Relaxed structures from a DFT study of Ga on As's site near the interface of Al2O3 on cation-terminated In0.5Ga0.5As(001)

They can include metastable forms and reference structures, such as a clean host or a free molecule. Learned potentials proposed many of the starting structures, and made any amorphous part.

A periodic cell (Al58As47Ga29H2In28O98, charge +3, net moment 1 μB), relaxed in r2SCAN:
262
Lattice="11.849 0 0 0 11.7451 0 0.4268 0.5867 31.418" pbc="T T T"
In 0.477 0.136 0.025
Ga 9.118 3.162 0.077
O 7.901 10.648 0.115
Ga 2.663 3.314 0.196
In 11.476 6.627 0.252
In 6.154 0.101 0.436
Ga 2.932 9.191 0.847
Ga 8.993 9.32 0.804
As 4.406 4.737 1.503
As 7.678 1.838 1.647
As 10.283 4.744 1.64
As 7.546 7.529 1.726
As 1.721 1.668 1.83
As 1.581 7.484 1.828
As 10.563 10.815 1.885
As 4.457 10.654 1.996
In 5.974 3.296 3.049
In 0.086 3.256 3.064
Ga 9.054 0.429 3.207
Ga 3.154 6.095 3.153
Ga 8.922 6.14 3.179
In 6.027 9.011 3.289
In 0.114 9.142 3.28
Ga 3.044 0.336 3.394
As 1.728 4.646 4.595
As 7.563 4.698 4.63
As 10.323 7.606 4.645
As 4.5 1.841 4.711
As 10.35 1.881 4.703
As 4.369 7.607 4.718
As 7.692 10.618 4.67
As 1.71 10.551 4.794
In 0.149 6.155 6.042
In 5.959 0.21 6.148
In 11.914 0.329 6.14
Ga 3.033 3.214 6.13
Ga 8.982 3.368 6.116
In 6.025 6.162 6.133
Ga 8.993 9.073 6.124
Ga 3.039 9.055 6.205
As 1.698 1.746 7.616
Ga 7.864 1.742 7.591
As 4.399 4.685 7.575
As 10.408 4.733 7.576
As 1.673 7.578 7.622
As 7.616 7.631 7.604
As 10.334 10.547 7.6
As 4.415 10.515 7.653
Ga 9.024 6.163 9.016
Ga 3.026 0.24 9.068
In 11.926 3.195 9.067
Ga 3.026 6.109 9.106
In 6.007 9.037 9.108
In 11.907 9.027 9.105
In 5.865 3.247 9.168
Ga 8.972 11.837 9.213
As 7.693 4.618 10.448
As 10.333 1.694 10.53
As 4.408 7.538 10.542
As 1.659 10.511 10.522
As 4.399 1.647 10.579
As 1.664 4.653 10.557
As 10.341 7.546 10.585
As 7.587 10.451 10.632
Ga 3.022 3.183 12.006
Ga 9.007 3.18 12.017
In 6.069 6.085 11.979
Ga 2.996 8.989 11.967
In 6.061 0.258 12.091
In 11.957 6.094 12.103
Ga 8.969 8.966 12.071
In 11.94 11.935 12.056
As 4.486 4.594 13.406
As 4.369 10.454 13.351
As 1.636 1.763 13.478
As 7.641 1.795 13.5
As 10.337 4.628 13.547
As 7.605 7.533 13.54
As 10.295 10.473 13.47
As 1.661 7.62 13.551
Ga 3.167 6.102 14.832
Ga 3.032 11.919 14.773
In 5.949 9.085 14.915
Ga 8.99 12.008 14.917
In 5.988 3.174 15.04
In 11.813 3.083 15.1
Ga 9.006 6.085 15.078
In 11.755 8.955 15.075
As 1.998 4.406 16.194
As 1.579 10.609 16.23
As 4.579 1.33 16.283
As 7.419 10.752 16.283
As 4.457 7.516 16.413
As 7.667 4.525 16.533
As 10.38 1.461 16.578
As 10.335 7.451 16.663
Ga 2.874 9.029 17.539
Ga 8.754 9.125 17.508
Ga 3.184 2.683 17.656
In 6.466 6.452 17.787
Ga 8.906 2.794 18.026
In 0.535 0.357 18.128
In 1.634 5.784 18.245
O 1.487 7.849 18.186
In 6.134 0.362 18.363
O 7.369 8.191 18.406
O 1.643 2.112 18.597
O 7.865 1.496 18.947
O 4.349 3.368 18.927
H 9.668 3.708 19.013
O 3.04 10.057 18.994
O 8.732 10.209 19.109
O 3.362 6.029 19.524
O 4.362 0.764 19.591
Al 0.918 8.412 19.733
O 5.821 10.354 19.718
O 0.8 4.66 19.79
Al 4.629 4.841 19.802
O 6.059 5.887 19.78
Al 7.253 9.329 19.786
O 11.278 9.289 19.818
O 11.68 11.731 20.02
Al 1.187 2.953 20.097
Al 10.142 10.705 20.148
Al 4.084 10.825 20.139
Al 4.418 2.268 20.618
O 11.892 7.114 20.662
Al 8.032 1.51 20.778
O 11.488 2.537 20.805
O 6.305 2.252 20.906
O 2.291 8.363 20.875
O 9.596 0.554 21.118
O 2.641 2.95 21.094
Al 3.14 6.875 21.052
O 7.205 8.245 21.214
Al 0.484 5.565 21.269
O 4.774 4.062 21.381
Al 6.239 6.739 21.367
O 8.589 3.142 21.507
Al 10.893 8.451 21.46
O 9.505 9.685 21.503
Al 11.438 0.886 21.668
O 3.233 10.654 21.782
Al 10.318 3.326 21.936
Al 6.769 3.714 21.938
O 7.364 11.956 21.933
O 2.167 5.689 21.981
O 4.598 6.957 21.979
O 4.336 1.218 22.186
O 10.953 4.971 22.199
O 1.276 0.957 22.391
O 6.958 5.47 22.367
Al 2.165 9.305 22.406
Al 3.094 4.103 22.451
O 9.835 7.459 22.505
O 0.337 9.162 22.497
Al 6.009 1.103 22.647
Al 8.425 8.627 22.564
Al 8.993 11.501 22.821
Al 2.896 12.117 22.831
O 10.87 11.499 23.069
O 11.04 2.352 23.231
O 6.539 2.722 23.379
Al 10.274 6.074 23.49
O 1.615 3.789 23.597
O 2.873 8.118 23.577
O 4.177 4.774 23.708
O 8.526 10.015 23.745
Al 1.079 2.092 23.798
Al 3.807 6.58 23.84
Al 11.847 10.301 23.843
O 8.848 1.208 23.946
O 7.579 7.728 23.877
O 1.837 10.381 24.045
Al 7.267 6.023 24.069
O 8.957 5.213 24.244
O 6.185 0.487 24.399
O 2.821 1.325 24.359
O 11.762 6.399 24.416
Al 7.35 1.803 24.627
Al 1.189 5.144 24.73
O 5.295 6.829 24.741
Al 10.334 1.694 24.882
Al 2.423 9.002 25.058
O 12.113 1.474 25.229
Al 5.062 4.646 25.247
O 2.638 5.981 25.248
Al 8.175 8.968 25.151
O 11.041 9.59 25.234
O 6.817 4.8 25.261
O 6.364 9.569 25.432
O 9.484 7.597 25.563
Al 8.559 4.162 25.708
Al 11.417 7.808 25.699
O 10.258 3.377 25.767
Al 3.707 1.477 25.89
Al 5.413 8.175 25.904
Al 6.087 11.247 25.871
O 4.647 3.033 25.979
O 7.846 2.546 26.096
O 1.265 8.345 26.187
O 3.741 8.775 26.185
O 9.765 0.52 26.264
O 1.054 4.331 26.307
O 4.583 11.824 26.563
O 8.61 9.721 26.738
Al 10.299 10.532 26.705
Al 0.751 1.074 26.841
O 4.547 5.369 26.905
Al 2.638 5.127 27.023
O 11.162 6.591 27.039
O 2.407 1.51 27.131
Al 11.432 3.691 27.081
Al 9.396 6.668 27.059
O 6.601 7.485 27.086
O 12.105 11.201 27.063
O 6.957 12.074 27.219
O 8.758 5.049 27.259
Al 8.478 1.283 27.361
Al 2.615 8.126 27.571
Al 4.874 3.68 27.744
O 11.572 2.101 27.877
O 1.941 6.482 27.976
Al 5.619 6.343 28.117
Al 7.655 8.838 28.063
O 3.116 3.832 28.223
O 10.841 9.464 28.216
Al 12.131 6.231 28.432
O 4.19 7.593 28.379
Al 5.422 12.135 28.358
O 4.927 2.117 28.493
O 6.296 4.623 28.474
O 8.887 7.466 28.485
O 6.098 9.725 28.478
O 8.862 2.667 28.562
Al 12.222 10.441 28.617
Al 8.042 4.222 28.712
O 11.763 4.523 28.682
O 1.97 9.547 28.682
Al 3.096 1.971 28.758
O 9.244 12.043 28.8
Al 10.528 1.457 29.208
O 3.72 11.925 29.163
Al 5.202 8.577 29.429
Al 10.02 8.485 29.464
O 8.463 9.497 29.563
O 6.181 7.117 29.749
O 11.457 7.197 29.678
O 11.746 11.803 29.717
Al 3.031 10.488 29.756
Al 8.074 11.162 29.766
O 6.526 12.049 29.834
O 1.748 2.163 29.945
Al 0.644 3.56 30.003
O 8.34 4.762 30.435
O 10.906 2.702 30.576
O 4.183 9.39 30.586
H 4.169 3.272 30.687
O 1.488 4.664 31.082
O 10.496 8.827 31.193
O 2.146 10.792 31.255
In 6.968 6.227 31.413

A periodic cell (Al58As47Ga29H2In28O98, charge +4), relaxed in r2SCAN:
262
Lattice="11.849 0 0 0 11.7451 0 0.4268 0.5867 31.418" pbc="T T T"
In 0.405 0.101 0.006
In 6.517 5.506 0.04
Ga 9.091 3.085 0.103
O 7.542 10.438 0.051
Ga 2.573 3.298 0.221
In 6.047 0.118 0.349
In 11.636 6.369 0.252
Ga 8.818 9.12 0.363
Ga 2.927 9.207 0.846
As 4.323 4.699 1.511
As 7.61 1.777 1.623
As 10.253 4.659 1.679
As 7.522 7.429 1.666
As 10.37 10.676 1.673
As 1.623 1.632 1.829
As 1.599 7.467 1.82
As 4.425 10.679 2.006
In 5.908 3.24 3.009
Ga 9.002 0.324 3.098
In 11.879 3.204 3.129
In 11.85 9.127 3.138
Ga 3.131 6.098 3.173
Ga 8.914 6.119 3.155
In 6.013 8.964 3.182
Ga 2.965 0.317 3.382
As 1.692 4.621 4.611
As 7.477 4.693 4.579
As 10.291 7.587 4.631
As 7.685 10.533 4.617
As 4.424 1.839 4.697
As 10.257 1.752 4.695
As 4.36 7.616 4.7
As 1.613 10.502 4.73
In 5.808 11.772 5.907
Ga 8.934 3.372 5.973
In 0.105 6.133 6.04
In 11.889 0.278 6.149
In 5.983 6.165 6.132
Ga 8.97 9.037 6.138
Ga 2.996 3.212 6.164
Ga 2.984 9.049 6.164
As 1.655 1.732 7.613
As 4.372 4.692 7.59
As 10.308 4.665 7.569
As 1.643 7.57 7.615
As 7.586 7.608 7.609
As 10.315 10.515 7.617
As 4.378 10.509 7.659
Ga 7.931 1.829 7.755
Ga 8.984 6.151 9.04
Ga 3.009 0.268 9.078
In 11.911 3.196 9.079
Ga 3.011 6.135 9.116
In 6.001 9.038 9.114
In 11.917 9.033 9.121
In 5.873 3.301 9.183
Ga 9.008 11.831 9.247
As 7.656 4.659 10.521
As 1.652 10.539 10.539
As 4.397 1.684 10.57
As 10.336 1.708 10.568
As 1.637 4.687 10.552
As 4.396 7.56 10.563
As 10.332 7.551 10.572
As 7.579 10.462 10.637
Ga 3.015 3.235 12.007
Ga 2.997 9.028 11.992
In 6.057 0.288 12.087
Ga 9.001 3.201 12.052
In 6.016 6.121 12.078
In 11.942 6.127 12.122
Ga 8.979 8.973 12.077
In 11.948 11.958 12.108
As 4.376 10.499 13.364
As 1.64 1.826 13.48
As 7.619 1.82 13.512
As 4.395 4.647 13.49
As 10.296 10.476 13.499
As 10.346 4.642 13.562
As 7.636 7.551 13.576
As 1.651 7.654 13.558
Ga 3.067 12.016 14.766
Ga 8.987 0.294 14.921
In 5.983 9.134 14.916
Ga 3.049 6.136 14.961
In 5.968 3.211 15.051
In 11.926 3.222 15.146
Ga 9.017 6.061 15.114
In 11.806 9.002 15.113
As 1.598 10.728 16.214
As 4.495 1.475 16.328
As 7.444 10.778 16.31
As 4.492 7.575 16.394
As 10.372 1.573 16.507
As 1.77 4.721 16.495
As 7.638 4.561 16.553
As 10.372 7.455 16.697
Ga 2.904 9.086 17.428
Ga 8.759 9.141 17.541
Ga 3.085 2.914 17.658
In 6.428 6.478 17.831
Ga 8.894 2.819 18.031
In 0.447 0.494 18.066
O 1.511 8.05 18.142
In 6.099 0.41 18.35
In 0.567 6.207 18.371
O 7.374 8.203 18.415
O 1.627 2.15 18.589
O 7.877 1.498 18.931
O 4.363 3.363 18.93
H 9.674 3.738 19.001
O 2.814 10.062 19.081
O 8.757 10.202 19.136
O 3.382 6.054 19.501
O 4.333 0.738 19.579
Al 1.351 9.02 19.602
O 5.745 10.3 19.675
O 0.769 4.644 19.784
Al 4.594 4.867 19.79
O 6.085 5.864 19.799
Al 7.238 9.336 19.804
O 11.492 9.355 19.833
O 11.691 11.78 19.975
Al 1.18 2.971 20.095
Al 10.207 10.675 20.155
Al 4.044 10.825 20.152
O 11.831 6.985 20.473
Al 4.404 2.272 20.589
Al 8.052 1.488 20.768
O 11.483 2.528 20.809
O 6.306 2.207 20.89
O 2.296 8.351 20.937
Al 3.137 6.849 20.996
O 9.61 0.513 21.126
O 2.643 2.962 21.089
O 7.223 8.244 21.228
Al 0.507 5.54 21.272
Al 11.024 8.366 21.35
O 4.802 4.045 21.366
Al 6.239 6.739 21.377
O 9.605 9.581 21.443
O 8.597 3.121 21.49
Al 11.445 0.886 21.666
O 3.215 10.645 21.789
Al 10.324 3.316 21.942
Al 6.742 3.709 21.901
O 7.378 11.927 21.921
O 2.174 5.695 21.997
O 4.591 6.964 21.986
O 4.334 1.205 22.16
O 11.004 4.932 22.238
O 1.28 0.955 22.383
Al 3.113 4.108 22.448
O 6.983 5.46 22.358
O 9.923 7.413 22.48
Al 8.523 8.579 22.54
O 0.372 9.081 22.517
Al 2.189 9.275 22.464
Al 6.016 1.101 22.6
Al 9.01 11.491 22.826
Al 2.896 12.125 22.825
O 10.89 11.465 23.054
O 11.039 2.321 23.232
O 6.554 2.714 23.349
Al 10.339 6.054 23.495
O 1.637 3.777 23.601
O 2.924 8.134 23.632
O 4.215 4.794 23.682
O 8.587 9.977 23.725
Al 1.076 2.088 23.791
Al 3.849 6.597 23.79
Al 11.848 10.247 23.821
O 7.64 7.699 23.881
O 8.855 1.177 23.959
Al 7.378 5.982 24.036
O 1.839 10.374 24.056
O 9.024 5.173 24.245
O 2.823 1.345 24.345
O 6.181 0.483 24.361
O 11.816 6.4 24.428
Al 7.35 1.797 24.6
Al 1.225 5.132 24.725
O 5.297 6.814 24.784
Al 10.342 1.663 24.89
Al 2.465 9.029 25.093
O 12.12 1.469 25.234
Al 5.086 4.763 25.242
O 2.686 5.949 25.25
Al 8.229 8.945 25.16
O 11.071 9.56 25.241
O 6.859 4.814 25.258
O 6.407 9.575 25.469
O 9.527 7.561 25.591
Al 8.577 4.126 25.712
Al 11.481 7.794 25.711
O 10.262 3.336 25.772
Al 6.051 11.262 25.826
Al 3.688 1.567 25.868
Al 5.461 8.168 25.926
O 4.62 3.135 25.975
O 7.838 2.511 26.092
O 1.322 8.35 26.217
O 3.802 8.821 26.209
O 1.061 4.343 26.315
O 9.776 12.22 26.281
O 4.568 11.903 26.534
Al 10.359 10.493 26.716
Al 0.752 1.07 26.847
O 8.685 9.664 26.792
O 4.591 5.453 26.95
Al 2.678 5.156 26.985
O 11.242 6.56 27.034
O 2.393 1.58 27.12
Al 11.447 3.651 27.071
Al 9.485 6.602 27.064
O 12.141 11.186 27.058
O 6.669 7.534 27.158
O 6.914 12.039 27.199
O 8.799 5.006 27.27
Al 8.455 1.214 27.355
Al 2.69 8.168 27.602
Al 4.873 3.766 27.736
O 11.547 2.063 27.891
O 2.052 6.505 27.98
Al 7.875 8.719 28.137
O 3.11 3.897 28.224
Al 5.673 6.379 28.165
O 10.967 9.371 28.198
Al 5.376 0.551 28.295
Al 0.397 6.169 28.388
O 4.308 7.737 28.412
O 4.893 2.221 28.49
O 6.333 4.64 28.479
O 9.035 7.384 28.535
O 8.873 2.607 28.554
Al 0.43 10.427 28.609
Al 3.062 2.055 28.746
Al 8.063 4.175 28.713
O 11.767 4.492 28.666
O 2.04 9.575 28.692
O 9.118 11.955 28.82
O 6.53 9.709 28.851
O 3.708 11.986 29.116
Al 10.428 1.396 29.183
Al 10.267 8.354 29.495
Al 5.343 8.602 29.544
Al 7.82 10.974 29.645
O 11.646 7.111 29.675
O 8.801 9.438 29.746
O 11.707 11.768 29.69
O 6.213 7.071 29.82
Al 3.085 10.539 29.755
O 6.442 12.161 29.752
O 1.725 2.181 29.957
Al 0.573 3.528 30.006
O 8.332 4.687 30.451
O 10.86 2.649 30.577
O 4.265 9.477 30.602
H 4.088 3.269 30.71
O 1.399 4.681 31.085
O 2.169 10.822 31.24
O 10.654 8.609 31.274

A periodic cell (Al58As47Ga29H2In28O98, charge +4), relaxed in r2SCAN:
262
Lattice="11.849 0 0 0 11.7451 0 0.4268 0.5867 31.418" pbc="T T T"
In 0.402 0.113 0.011
In 6.503 5.524 0.043
Ga 9.081 3.104 0.106
O 7.546 10.453 0.055
Ga 2.575 3.31 0.226
In 11.635 6.37 0.253
In 6.046 0.127 0.364
Ga 8.819 9.133 0.382
Ga 2.913 9.207 0.836
As 4.326 4.7 1.51
As 7.611 1.787 1.623
As 10.248 4.667 1.673
As 7.513 7.443 1.661
As 10.371 10.689 1.669
As 1.632 1.638 1.824
As 1.597 7.467 1.817
As 4.415 10.673 1.996
In 5.91 3.245 3.013
Ga 9.008 0.334 3.098
In 11.869 3.198 3.119
Ga 8.903 6.123 3.144
In 11.843 9.127 3.129
Ga 3.129 6.095 3.169
In 6.003 8.969 3.187
Ga 2.964 0.309 3.379
As 1.694 4.61 4.593
As 7.488 4.693 4.57
As 10.293 7.58 4.614
As 7.688 10.537 4.608
As 4.431 1.827 4.689
As 10.261 1.756 4.69
As 4.36 7.604 4.696
As 1.61 10.493 4.722
In 5.835 11.79 5.927
Ga 8.914 3.356 5.986
In 0.104 6.119 6.017
In 11.879 0.266 6.138
Ga 2.993 3.194 6.145
In 5.987 6.151 6.122
Ga 8.972 9.027 6.117
Ga 2.977 9.032 6.152
As 10.329 4.655 7.544
As 1.659 1.71 7.6
As 4.376 4.666 7.57
As 1.639 7.543 7.6
As 7.594 7.594 7.594
As 4.38 10.489 7.63
As 10.311 10.495 7.605
Ga 7.916 1.768 7.675
Ga 9.005 6.134 9.006
Ga 3.01 0.232 9.054
In 11.904 3.171 9.055
Ga 3.003 6.098 9.092
In 5.992 9.017 9.088
In 11.902 9.002 9.099
In 5.858 3.275 9.179
Ga 8.965 11.81 9.216
As 10.327 1.674 10.535
As 1.643 4.637 10.54
As 7.688 4.614 10.467
As 4.39 7.528 10.527
As 1.655 10.494 10.511
As 4.4 1.633 10.558
As 10.335 7.517 10.571
As 7.567 10.429 10.625
Ga 3.016 3.172 11.991
Ga 9.008 3.164 12.027
In 6.056 6.091 11.982
Ga 2.99 8.98 11.964
In 6.056 0.248 12.088
In 11.951 6.079 12.102
Ga 8.967 8.947 12.057
In 11.946 11.924 12.054
As 4.362 10.448 13.346
As 4.475 4.589 13.394
As 1.637 1.755 13.474
As 7.633 1.786 13.5
As 7.599 7.536 13.538
As 1.653 7.61 13.546
As 10.285 10.466 13.457
As 10.332 4.621 13.553
Ga 3.165 6.096 14.834
Ga 3.034 11.916 14.777
In 5.946 9.087 14.918
Ga 8.989 12.002 14.922
In 5.988 3.182 15.035
In 11.818 3.078 15.103
Ga 8.997 6.077 15.083
In 11.756 8.963 15.067
As 2.004 4.4 16.198
As 1.573 10.614 16.232
As 4.586 1.335 16.276
As 7.411 10.757 16.291
As 4.452 7.519 16.413
As 7.658 4.533 16.539
As 10.383 1.458 16.578
As 10.315 7.477 16.649
Ga 2.868 9.034 17.544
Ga 8.746 9.141 17.538
Ga 3.2 2.677 17.671
In 6.47 6.473 17.796
Ga 8.915 2.799 18.027
In 0.546 0.363 18.142
In 1.661 5.791 18.246
O 1.479 7.855 18.195
In 6.145 0.376 18.379
O 7.367 8.207 18.437
O 1.657 2.117 18.61
O 4.365 3.384 18.929
O 7.878 1.505 18.952
H 9.681 3.723 19
O 3.057 10.08 18.979
O 8.732 10.222 19.136
O 3.386 6.05 19.524
O 4.365 0.786 19.583
Al 0.899 8.411 19.742
O 5.826 10.376 19.736
O 0.822 4.677 19.794
Al 4.649 4.856 19.804
O 6.076 5.906 19.791
Al 7.254 9.348 19.82
O 11.259 9.292 19.839
O 11.691 11.734 20.031
Al 1.203 2.968 20.107
Al 4.086 10.847 20.137
Al 10.145 10.721 20.169
Al 4.428 2.282 20.622
O 11.887 7.127 20.688
Al 8.05 1.517 20.786
O 11.498 2.554 20.803
O 6.316 2.246 20.914
O 2.291 8.381 20.865
Al 3.159 6.903 21.048
O 9.613 0.571 21.127
O 2.663 2.98 21.099
Al 0.507 5.579 21.274
O 7.216 8.268 21.252
O 4.81 4.076 21.381
Al 6.257 6.756 21.378
O 8.599 3.157 21.502
Al 10.891 8.469 21.487
O 9.505 9.723 21.552
Al 11.445 0.906 21.675
O 3.232 10.677 21.772
Al 10.328 3.342 21.934
Al 6.776 3.728 21.933
O 7.382 11.956 21.938
O 2.19 5.715 21.98
O 4.615 6.992 21.986
O 4.343 1.228 22.183
O 10.974 4.983 22.2
O 1.282 0.983 22.386
O 6.992 5.487 22.371
Al 2.171 9.33 22.393
Al 3.115 4.131 22.46
O 9.833 7.476 22.532
O 0.346 9.184 22.506
Al 6.021 1.119 22.628
Al 8.426 8.647 22.614
Al 9.006 11.491 22.834
Al 2.896 12.137 22.835
O 10.88 11.521 23.087
O 11.045 2.366 23.23
O 6.557 2.738 23.374
Al 10.315 6.085 23.489
O 1.625 3.817 23.595
O 2.886 8.154 23.571
O 4.207 4.826 23.693
Al 1.078 2.12 23.794
Al 3.824 6.625 23.826
O 8.534 10.024 23.804
O 7.585 7.737 23.934
Al 11.866 10.326 23.851
O 8.855 1.207 23.955
O 1.858 10.427 24.033
Al 7.366 6.013 24.058
O 2.82 1.384 24.346
O 9.013 5.206 24.251
O 6.182 0.503 24.379
O 11.797 6.432 24.407
Al 7.358 1.812 24.618
Al 1.204 5.165 24.728
O 5.27 6.844 24.809
Al 10.341 1.685 24.884
Al 2.453 9.053 25.046
O 12.119 1.488 25.229
O 2.663 5.991 25.244
Al 8.197 8.973 25.221
O 11.065 9.6 25.237
Al 5.085 4.779 25.251
O 6.853 4.84 25.27
O 6.388 9.601 25.52
O 9.516 7.596 25.606
Al 8.577 4.149 25.719
Al 11.463 7.832 25.708
O 10.263 3.363 25.766
Al 6.042 11.29 25.847
Al 3.68 1.592 25.876
O 4.615 3.156 25.979
Al 5.443 8.19 25.965
O 7.838 2.539 26.103
O 1.312 8.38 26.179
O 3.779 8.858 26.167
O 9.769 0.502 26.282
O 1.056 4.371 26.312
O 4.559 11.931 26.546
Al 10.351 10.524 26.726
Al 0.744 1.099 26.85
O 8.683 9.693 26.827
O 4.582 5.472 26.949
Al 2.672 5.183 26.988
O 11.243 6.586 27.026
O 2.384 1.606 27.124
Al 11.44 3.681 27.075
Al 9.484 6.627 27.075
O 12.133 11.214 27.055
O 6.695 7.544 27.157
O 6.908 12.072 27.21
O 8.805 5.028 27.275
Al 8.454 1.24 27.366
Al 2.681 8.208 27.568
Al 4.865 3.787 27.741
O 11.538 2.092 27.887
O 2.052 6.545 27.965
O 3.101 3.923 28.223
Al 5.685 6.393 28.154
Al 7.887 8.738 28.17
O 10.971 9.39 28.197
Al 5.372 0.579 28.312
O 4.328 7.785 28.343
Al 0.399 6.201 28.384
O 4.884 2.246 28.498
O 6.333 4.657 28.467
O 8.872 2.63 28.558
O 9.044 7.397 28.554
Al 0.429 10.453 28.606
Al 8.062 4.196 28.717
O 11.772 4.522 28.666
O 2.041 9.604 28.667
Al 3.054 2.078 28.755
O 9.119 11.979 28.824
O 6.531 9.725 28.862
O 3.704 12.009 29.126
Al 10.429 1.42 29.189
Al 10.276 8.378 29.505
Al 5.333 8.62 29.529
O 11.663 7.145 29.673
O 8.805 9.46 29.745
Al 3.077 10.556 29.749
Al 7.824 10.996 29.654
O 11.708 11.793 29.685
O 6.181 7.078 29.816
O 6.441 12.181 29.761
O 1.713 2.202 29.954
Al 0.568 3.554 30.012
O 8.321 4.707 30.452
O 10.855 2.674 30.574
O 4.245 9.477 30.585
H 4.077 3.286 30.696
O 1.401 4.701 31.09
O 2.154 10.824 31.229
O 10.648 8.616 31.282
